DFT results

| Formula | Space group | Method | Remark | Total magnetic moment per atom [μ_B/atom] |
|---|---|---|---|---|
| Al6ThNdLa | P-3m1, no. 164 | r2SCAN meta-GGA | 4f moments left out | 0.00 |
| Li5O2Cl | Imm2 | r2SCAN meta-GGA | - | 0.00 |
| La2PTe | R-3m, no. 166 | DFT (PBE) | - | 0.00 |
| TaLaRa2O6 | I4/m, no. 87 | r2SCAN meta-GGA | - | 0.00 |